First-principles data

- rhombohedral Mg₂SrUO₆ (space group R3̄, no. 148): PBEsol+U+D4 C33 236.1 GPa, C44 44.84 GPa, VRH Poisson's ratio 0.308, longitudinal sound speed in the polycrystalline material 5.930 km s⁻¹, polycrystalline transverse sound velocity 3.121 km s⁻¹, elastic-constant Debye temperature TD 434.1 K
- VTe2 (space group Pnnm), on the lattice of MnTe2: HSE06 calculated bandgap energy 0.00 eV
- monoclinic NbTa₂W₅ (space group Pm, no. 6): r²SCAN atomic volume 16.5 Å3/atom
- orthorhombic Al₃Sb₂As (space group Cmcm, no. 63), -2.4% [001] uniaxial strain: HSE06 calculated bandgap energy 0.00 eV
- tetragonal Sc₂CoPb (space group P4/mmm, no. 123): MACE-MPA-0 (machine-learned potential) C44 24.10 GPa, VRH Poisson's ratio 0.317, longitudinal sound speed in the polycrystalline material 3.921 km s⁻¹, polycrystalline transverse sound velocity 2.030 km s⁻¹, elastic-constant Debye temperature TD 250.1 K
- monoclinic Ta₂Se₃ (space group P2₁/m, no. 11), (001) in-plane biaxial strain of +1.5%: PET-OMat-S (machine-learned potential) atomic volume 20.9 Å3/atom
- rhombohedral V₃NiS₆ (space group R3̄, no. 148): PBEsol+DMFT maximum dynamically screened moment of a d shell in the paramagnetic state 1.063 μB, max. instantaneous d moment 2.046 μB, quasiparticle mass enhancement 1.979
- trigonal AgHf₂N₃ (space group P3̄m1, no. 164): PET-OMAD-S+D3(BJ) (machine-learned potential) (remark: without LO-TO splitting) highest phonon wavenumber at q = 0 (without LO–TO splitting) 637 1/cm
- tetragonal Hf₃NbO₈ (space group P4̄m2, no. 115), (001) in-plane biaxial strain of -2.25%, no out-of-plane cell relaxation: r²SCAN calculated bandgap energy 0.00 eV
- PbAs (space group C2/m): r2SCAN+rVV10 ρ 7.815 g cm⁻³, average nearest-neighbor distance 2.622 Å, unit-cell edge length a 16.55 Å, lattice parameter b 4.303 Å, c-axis length 10.23 Å, β (conventional cell) 98.97 degrees
- tetragonal Ag₂MgSiO₄ (space group I4̄, no. 82): PBEsol conduction-band effective mass 0.35 m0
- hexagonal neptunium phosphide (space group P6₃/mmc, no. 194): PBEsol+SOC density of states within about 0.2 eV of the Fermi energy 1.554 states/eV per atom, max. atomic spin moment ms 3.170 μB, largest absolute orbital contribution to an atom's magnetic moment 2.684 μB, relative energy (rocksalt phase = 0) 216.1 meV/atom [measured: NpP (NaCl type, Fm-3m): ordered moment = 1.8 μB (for Np, smaller of two moments in 3+3- structure)]
- hexagonal Mo₂Ru₃Ni₃ (space group P6̄m2, no. 187): RPA@r2SCAN formation energy per atom -0.04 eV per atom
- rhombohedral MgCdSSe (space group R3m, no. 160), +0.75% [0001] uniaxial strain: MACE-MPA-0 (machine-learned potential) strain-induced change in total energy 0.290 meV/atom, tension-positive uniaxial stress 0.463 GPa
- triclinic Ge₃AsO₄F₃ (space group P1, no. 1): r²SCAN calculated bandgap energy 4.07 eV
- tetragonal Ta₅W₄Mo (space group P4/mmm, no. 123), +1.5% [110] uniaxial strain: TASK density of states within about 0.2 eV of the Fermi energy 0.659 states/eV per atom